Computed values

Calculations on CaCu3Si2Ge2O12 in C2/m with HSE06 hybrid DFT yield an isotropic shear modulus μ (Hill approximation) of 162.4 GPa, a Young's modulus (Voigt–Reuss–Hill average) of 402.3 GPa, a largest on-site spin moment of 0.757 μ_B, a CaCu3Ge4O12–CaCu3Si4O12 mixing energy (Im-3 endmembers as reference) of 8.432 meV per atom, a Poisson's ratio (Voigt–Reuss–Hill average) of 0.239 and an aggregate compressional wave velocity V_P of 8.986 km s⁻¹. Calculations on Sn3Si2CGe4 in C2 with PET-MAD-S 1.6 (machine-learned potential) yield an isotropic shear modulus μ (Hill approximation) of 46.25 GPa, a Young's modulus (Voigt–Reuss–Hill average) of 114.8 GPa, a highest Γ-point phonon frequency of the simulation cell of 701.7 cm-1, a Si5CGe4–Sn5CGe4 mixing energy (I-4 endmembers as reference) of 20.94 meV per atom, a Poisson's ratio (Voigt–Reuss–Hill average) of 0.241 and a hardness (Vickers, empirical estimate) of 6.984 GPa. With PET-OMat-S (machine-learned potential), we obtain for VCrFe10Pd4 in Cmmm, orthorhombic (remark: doubtful: it relaxed to a cell whose proportions differ from the given one's by over 8%) an isotropic shear modulus μ (Hill approximation) of 27.75 GPa, a Young's modulus (Voigt–Reuss–Hill average) of 77.95 GPa, a highest Γ-point phonon frequency of the simulation cell of 270.9 cm-1, a CrFe5Pd2–VFe5Pd2 mixing energy (I4/mmm endmembers as reference) of 4.624 meV per atom, a Poisson's ratio (Voigt–Reuss–Hill average) of 0.405 and an aggregate compressional wave velocity V_P of 4.425 km s⁻¹. With PET-OMat-S (machine-learned potential), we obtain for ordered CdGeP0.5As0.5Bi in C2, monoclinic an isotropic shear modulus μ (Hill approximation) of 16.45 GPa, a Young's modulus (Voigt–Reuss–Hill average) of 43.60 GPa, a highest Γ-point phonon frequency of the simulation cell of 300.6 cm-1, a Cd2Ge2PAs3–Cd2Ge2PBi3 mixing energy (C2 endmembers as reference) of 31.58 meV per atom, a Poisson's ratio (Voigt–Reuss–Hill average) of 0.325 and an aggregate compressional wave velocity V_P of 3.205 km s⁻¹. With MACE-MPA-0 (machine-learned potential), we obtain for ordered Cu2ZnSn0.5Ge0.5Se4 in Amm2, orthorhombic an isotropic shear modulus μ (Hill approximation) of 21.90 GPa, a Young's modulus (Voigt–Reuss–Hill average) of 58.23 GPa, a highest Γ-point phonon frequency of the simulation cell of 237.2 cm-1, a Cu2ZnSnSe4–Cu2ZnGeSe4 mixing energy (I-42m endmembers as reference) of 3.393 meV per atom, a Poisson's ratio (Voigt–Reuss–Hill average) of 0.330 and an aggregate compressional wave velocity V_P of 3.998 km s⁻¹. Calculations on MgZn5SSe5 in Pm with SevenNet-l3i5+D3(BJ) (machine-learned potential) yield an isotropic shear modulus μ (Hill approximation) of 20.20 GPa, a Young's modulus (Voigt–Reuss–Hill average) of 54.87 GPa, a Poisson's ratio (Voigt–Reuss–Hill average) of 0.358, an aggregate compressional wave velocity V_P of 4.388 km s⁻¹, a polycrystalline shear wave velocity of 2.062 km s⁻¹ and a Debye temperature derived from elastic moduli of 244.1 K. With PET-OMat-S (machine-learned potential), we obtain for Ta5Fe in C2/m, monoclinic an isotropic shear modulus μ (Hill approximation) of 51.30 GPa, a Young's modulus (Voigt–Reuss–Hill average) of 141.4 GPa, a Poisson's ratio (Voigt–Reuss–Hill average) of 0.378, an aggregate compressional wave velocity V_P of 4.088 km s⁻¹, a polycrystalline shear wave velocity of 1.811 km s⁻¹ and a Debye temperature derived from elastic moduli of 236.7 K. With DFT (PBEsol), we obtain for Ba3WO6 in P2_1/c, monoclinic an isotropic shear modulus μ (Hill approximation) of 32.06 GPa, a Young's modulus (Voigt–Reuss–Hill average) of 87.29 GPa and a Poisson's ratio (Voigt–Reuss–Hill average) of 0.361. With PET-OMat-S (machine-learned potential), we obtain for Pt5Ni4 in I4/mmm, tetragonal an isotropic shear modulus μ (Hill approximation) of 75.59 GPa, a Young's modulus (Voigt–Reuss–Hill average) of 203.1 GPa, a single-crystal elastic constant C11 of 329.5 GPa, a single-crystal elastic constant C12 of 149.0 GPa, a single-crystal elastic constant C13 of 181.3 GPa and a single-crystal elastic constant C33 of 265.1 GPa. With PET-OMAD-S (machine-learned potential), we obtain for TiTa2C2 in C2/c, monoclinic an isotropic shear modulus μ (Hill approximation) of 120.9 GPa, a Young's modulus (Voigt–Reuss–Hill average) of 306.9 GPa, a Poisson's ratio (Voigt–Reuss–Hill average) of 0.269, an aggregate compressional wave velocity V_P of 5.753 km s⁻¹, a polycrystalline shear wave velocity of 3.233 km s⁻¹ and a Debye temperature derived from elastic moduli of 462.0 K. With MACE-MPA-0 (machine-learned potential), we obtain for Fe2Co2Ni5Au3 in Cm, monoclinic an isotropic shear modulus μ (Hill approximation) of 66.21 GPa, a Young's modulus (Voigt–Reuss–Hill average) of 175.5 GPa, a highest Γ-point phonon frequency of the simulation cell of 237.2 cm-1, a FeCoNi4–FeCoAu4 mixing energy (Amm2 endmembers as reference) of 50.96 meV per atom, a Poisson's ratio (Voigt–Reuss–Hill average) of 0.325 and an aggregate compressional wave velocity V_P of 4.636 km s⁻¹. Calculations on KRb4AuO2Te in P4/mmm, tetragonal with HSE06 hybrid DFT yield an isotropic shear modulus μ (Hill approximation) of 9.94 GPa, a Young's modulus (Voigt–Reuss–Hill average) of 25.82 GPa, a single-crystal elastic constant C11 of 38.04 GPa, a single-crystal elastic constant C12 of 7.62 GPa, a single-crystal elastic constant C13 of 14.22 GPa and a single-crystal elastic constant C33 of 47.92 GPa. Calculations on LiAg3Lu4Te8 in P-3m1 with PET-MAD-S 1.6 (machine-learned potential) yield an isotropic shear modulus μ (Hill approximation) of 18.22 GPa, a Young's modulus (Voigt–Reuss–Hill average) of 48.48 GPa, a single-crystal elastic constant C11 of 84.75 GPa, a single-crystal elastic constant C12 of 30.13 GPa, a single-crystal elastic constant C13 of 33.09 GPa and a single-crystal elastic constant C33 of 68.14 GPa. Calculations on Fe3Pd3PtNi2 in Cm, monoclinic with EAM (force field) yield an isotropic shear modulus μ (Hill approximation) of 45.78 GPa, a Young's modulus (Voigt–Reuss–Hill average) of 125.5 GPa, a highest Γ-point phonon frequency of the simulation cell of 248.2 cm-1, a Fe3Pt4Ni2–Fe3Pd4Ni2 mixing energy (C2/m endmembers as reference) of 21.54 meV per atom, a Poisson's ratio (Voigt–Reuss–Hill average) of 0.371 and an aggregate compressional wave velocity V_P of 4.412 km s⁻¹. Calculations on Pd4AuCu in P4/mmm, tetragonal with PET-OMat-S (machine-learned potential) yield an isotropic shear modulus μ (Hill approximation) of 37.32 GPa, a Young's modulus (Voigt–Reuss–Hill average) of 103.6 GPa, a single-crystal elastic constant C11 of 216.2 GPa, a single-crystal elastic constant C12 of 100.7 GPa, a single-crystal elastic constant C13 of 146.9 GPa and a single-crystal elastic constant C33 of 169.3 GPa. With PET-OMAD-S (machine-learned potential), we obtain for Pd2Au12AlIn in Cmmm an isotropic shear modulus μ (Hill approximation) of 28.17 GPa, a Young's modulus (Voigt–Reuss–Hill average) of 79.81 GPa, a highest Γ-point phonon frequency of the simulation cell of 197.5 cm-1, a PdAu6In–PdAu6Al mixing energy (I4/mmm endmembers as reference) of 5.065 meV per atom, a Poisson's ratio (Voigt–Reuss–Hill average) of 0.417 and an aggregate compressional wave velocity V_P of 3.406 km s⁻¹. With PET-OMAD-S (machine-learned potential), we obtain for YAu6Al in C2/m, monoclinic an isotropic shear modulus μ (Hill approximation) of 19.29 GPa, a Young's modulus (Voigt–Reuss–Hill average) of 55.10 GPa, a Poisson's ratio (Voigt–Reuss–Hill average) of 0.428, an aggregate compressional wave velocity V_P of 3.183 km s⁻¹, a polycrystalline shear wave velocity of 1.127 km s⁻¹ and a Debye temperature derived from elastic moduli of 146.2 K. With MACE-MPA-0 (machine-learned potential), we obtain for HfRh3In2 in Cmmm, orthorhombic (remark: doubtful: it relaxed to a cell whose proportions differ from the given one's by over 8%) an isotropic shear modulus μ (Hill approximation) of 34.44 GPa, a Young's modulus (Voigt–Reuss–Hill average) of 95.02 GPa, a highest Γ-point phonon frequency of the simulation cell of 180.4 cm-1, a Poisson's ratio (Voigt–Reuss–Hill average) of 0.380, an aggregate compressional wave velocity V_P of 3.904 km s⁻¹ and a polycrystalline shear wave velocity of 1.719 km s⁻¹. Calculations on Al5N2PSb2 in Imm2 with SevenNet-l3i5 (machine-learned potential) yield an isotropic shear modulus μ (Hill approximation) of 18.96 GPa, a Young's modulus (Voigt–Reuss–Hill average) of 51.43 GPa, a highest Γ-point phonon frequency of the simulation cell of 528.7 cm-1, a Poisson's ratio (Voigt–Reuss–Hill average) of 0.356, an aggregate compressional wave velocity V_P of 4.507 km s⁻¹ and a polycrystalline shear wave velocity of 2.130 km s⁻¹. Calculations on Pb4Cd2Se5Te in P-3m1 with PET-OMAD-S (machine-learned potential) yield an isotropic shear modulus μ (Hill approximation) of 21.00 GPa, a Young's modulus (Voigt–Reuss–Hill average) of 55.44 GPa, a single-crystal elastic constant C11 of 76.27 GPa, a single-crystal elastic constant C12 of 34.73 GPa, a single-crystal elastic constant C13 of 42.25 GPa and a single-crystal elastic constant C33 of 70.48 GPa. Calculations on Zr2InN in Cmcm, orthorhombic with PET-OMAD-S (machine-learned potential) yield an isotropic shear modulus μ (Hill approximation) of 69.23 GPa, a Young's modulus (Voigt–Reuss–Hill average) of 176.0 GPa, a Poisson's ratio (Voigt–Reuss–Hill average) of 0.271, an aggregate compressional wave velocity V_P of 5.350 km s⁻¹, a polycrystalline shear wave velocity of 2.997 km s⁻¹ and a Debye temperature derived from elastic moduli of 388.0 K. With DFT (PBEsol), we obtain for CsLiTeCl6 in P312 an isotropic shear modulus μ (Hill approximation) of 5.31 GPa, a Young's modulus (Voigt–Reuss–Hill average) of 14.03 GPa, a single-crystal elastic constant C11 of 21.99 GPa, a single-crystal elastic constant C12 of 9.68 GPa and a single-crystal elastic constant C13 of 9.16 GPa. Calculations on CuAg4Au3Al in Cm, monoclinic with PET-OMat-S (machine-learned potential) yield an isotropic shear modulus μ (Hill approximation) of 21.68 GPa, a Young's modulus (Voigt–Reuss–Hill average) of 60.88 GPa, a highest Γ-point phonon frequency of the simulation cell of 233.6 cm-1, an Ag4Au4Al–Cu4Ag4Al mixing energy (Cm endmembers as reference) of -18.62 meV per atom, a Poisson's ratio (Voigt–Reuss–Hill average) of 0.404 and an aggregate compressional wave velocity V_P of 3.331 km s⁻¹. With MACE-MPA-0 (machine-learned potential), we obtain for MnCoFe2Pt4Pd2Ni2 in Pm, monoclinic an isotropic shear modulus μ (Hill approximation) of 73.24 GPa, a Young's modulus (Voigt–Reuss–Hill average) of 194.3 GPa, a highest Γ-point phonon frequency of the simulation cell of 267.6 cm-1, a MnCoFe6Pd2Ni2–MnCoPt6Pd2Ni2 mixing energy (Pm endmembers as reference) of -27.12 meV per atom, a Poisson's ratio (Voigt–Reuss–Hill average) of 0.326 and an aggregate compressional wave velocity V_P of 4.627 km s⁻¹. With PET-OMat-S (machine-learned potential), we obtain for RuPtNi3Al5 in P4mm, tetragonal an isotropic shear modulus μ (Hill approximation) of 71.93 GPa, a Young's modulus (Voigt–Reuss–Hill average) of 189.0 GPa, a single-crystal elastic constant C11 of 215.7 GPa, a single-crystal elastic constant C12 of 141.1 GPa, a single-crystal elastic constant C13 of 142.8 GPa and a single-crystal elastic constant C33 of 237.7 GPa. With PET-MAD-S 1.6 (machine-learned potential), we obtain for TaV2W2Si10 in I4/mmm, tetragonal an isotropic shear modulus μ (Hill approximation) of 166.3 GPa, a Young's modulus (Voigt–Reuss–Hill average) of 385.1 GPa, a single-crystal elastic constant C11 of 329.1 GPa, a single-crystal elastic constant C12 of 136.3 GPa, a single-crystal elastic constant C13 of 78.94 GPa and a single-crystal elastic constant C33 of 444.2 GPa. With MACE-MPA-0 (machine-learned potential), we obtain for HfZrSn in P4/nmm, tetragonal an isotropic shear modulus μ (Hill approximation) of 33.90 GPa, a Young's modulus (Voigt–Reuss–Hill average) of 91.65 GPa, a single-crystal elastic constant C11 of 118.7 GPa, a single-crystal elastic constant C12 of 101.4 GPa, a single-crystal elastic constant C13 of 79.69 GPa and a single-crystal elastic constant C33 of 171.7 GPa. Calculations on IrSiTe in P2_1/c, monoclinic with PET-OMat-S (machine-learned potential) yield an isotropic shear modulus μ (Hill approximation) of 79.49 GPa, a Young's modulus (Voigt–Reuss–Hill average) of 198.4 GPa, a Poisson's ratio (Voigt–Reuss–Hill average) of 0.248, an aggregate compressional wave velocity V_P of 4.932 km s⁻¹, a polycrystalline shear wave velocity of 2.855 km s⁻¹ and a Debye temperature derived from elastic moduli of 349.0 K. Calculations on La3Pt2In3 in P-62m, hexagonal with PET-OMat-S (machine-learned potential) yield an isotropic shear modulus μ (Hill approximation) of 23.73 GPa, a Young's modulus (Voigt–Reuss–Hill average) of 63.22 GPa, a single-crystal elastic constant C11 of 91.88 GPa, a single-crystal elastic constant C12 of 50.35 GPa, a single-crystal elastic constant C13 of 49.62 GPa and a single-crystal elastic constant C33 of 83.49 GPa. With DFT (PBEsol), we obtain for Fr3OI in P6_3/mmc, hexagonal an isotropic shear modulus μ (Hill approximation) of 5.68 GPa, a Young's modulus (Voigt–Reuss–Hill average) of 14.57 GPa, a single-crystal elastic constant C11 of 21.12 GPa, a single-crystal elastic constant C12 of 7.00 GPa and a single-crystal elastic constant C13 of 3.72 GPa. Calculations on Co2Pt2NiAl in P4mm, tetragonal with PET-OMat-S (machine-learned potential) yield an isotropic shear modulus μ (Hill approximation) of 82.64 GPa, a Young's modulus (Voigt–Reuss–Hill average) of 213.6 GPa, a single-crystal elastic constant C11 of 294.7 GPa, a single-crystal elastic constant C12 of 85.69 GPa, a single-crystal elastic constant C13 of 146.5 GPa and a single-crystal elastic constant C33 of 202.5 GPa. With PET-OMat-S (machine-learned potential), we obtain for AgInSe2 in P3m1 an isotropic shear modulus μ (Hill approximation) of 11.73 GPa, a Young's modulus (Voigt–Reuss–Hill average) of 32.15 GPa, a single-crystal elastic constant C11 of 60.72 GPa, a single-crystal elastic constant C12 of 41.44 GPa, a single-crystal elastic constant C13 of 26.39 GPa and a single-crystal elastic constant C33 of 64.36 GPa.